Simulation summary

| Compound | Case | Theory | Remark | Result |
|---|---|---|---|---|
| CCCH2CH2CH(O)CO* → CCCH2CH2CH(C)O* + O* on Ir(100) | - | harmonic transition-state theory on optB88-vdW//rev-vdW-DF2 | the same calculation in rev-vdW-DF2 missed its lab check on barriers | log10 of the forward rate constant in s⁻¹ at 200 °C -0.3; log10 of the forward rate constant in s⁻¹ at 300 °C 1.9; log10 of the forward rate constant in s⁻¹ at 400 °C 3.5; common logarithm of the rate constant of the back reaction in s⁻¹ per site, at 300 °C and unit coverages 3.1 |
| step (CH3)2NNH2* → CH3N(CH2)NH2* + H* on COD-precovered Ru(0001) (1.3 COD/nm²) | 1.59 nm² cell, cod: 1,5-cyclooctadiene | harmonic transition-state theory on rev-vdW-DF2 | this method missed its lab check on clean surfaces' barriers; may be too fast, as any rise to the separated fragments isn't counted | log10 of the forward rate constant in s⁻¹ at 200 °C 7.5; log10 of the forward rate constant in s⁻¹ at 300 °C 8.4; log10 of the forward rate constant in s⁻¹ at 400 °C 9.1 |
| reaction RhCp(CO)2* + O* → Rh(CO)2* + cyclo[CH(O)CHCHCHCH]* on Rh(211) precovered with 7.9 O per nm² | 1.78 nm² of surface per periodic cell | harmonic transition-state theory on RPBE//rev-vdW-DF2 | the layer rearranges into a higher form than its reference, and a lower one may exist; an adsorbate's ring lies on the surface, and has nearly left its metal; may be too fast, as any rise to the separated fragments isn't counted | 200 °C forward rate constant per site at unit coverages, log10(k/s⁻¹) -5.1; 300 °C forward rate constant per site at unit coverages, log10(k/s⁻¹) -1.9; 400 °C forward rate constant per site at unit coverages, log10(k/s⁻¹) 0.3 |